DFT results

DFT-r2SCAN gives a Ga atom (bonded to 5 O; 3.87 Å from the defect) at an O vacancy holding two H (charge +2; as one H on metal and a hydroxyl; the missing O was bonded to 3 Ga; nearest metals Ga at 1.6 Å, Ga at 2.6 Å, Ga at 3.0 Å, Ga at 3.3 Å and Ga at 3.3 Å) in amorphous Ga-Zn-O with Ga:Zn = 5:1 (remark: not checked against measurements; a learned potential made the glass; without the cell's charged background, about 0.2 eV higher per unit of positive charge; with the core hole its sign may differ) an initial-state contribution to the Ga 1s binding energy shift from the average over Ga atoms in the defect-free film of 0.11 eV and an initial-state chemical shift of the Ga 1s XPS binding energy from the same atom's defect-free value of 0.07 eV.
DFT-r2SCAN predicts that a Ga atom (bonded to 4 O; 2.05 Å from the defect) at an O vacancy (charge 0; the missing O was bonded to 1 In and 2 Ga; nearest metals Ga at 1.6 Å, Ga at 2.1 Å, In at 2.2 Å, Ga at 3.0 Å and Ga at 3.3 Å) in amorphous In-Ga-O with In:Ga = 1:5 (remark: not checked against measurements; a learned potential made the glass; with the core hole its sign may differ) has an initial-state contribution to the Ga 1s binding energy shift from the average over Ga atoms in the defect-free film of 0.14 eV and an initial-state chemical shift of the Ga 1s XPS binding energy from the same atom's defect-free value of 0.37 eV.